S2As2O9 (space group P21/c), at 2 GPa by r²SCAN+D3(BJ) (remark: without LO-TO splitting) → highest optical phonon frequency at Γ 1305 cm⁻¹
cubic Ti3Te (space group Pm-3n, no. 223) by DFT-PBEsol (remark: without LO-TO splitting) → highest optical phonon frequency at Γ 274 cm⁻¹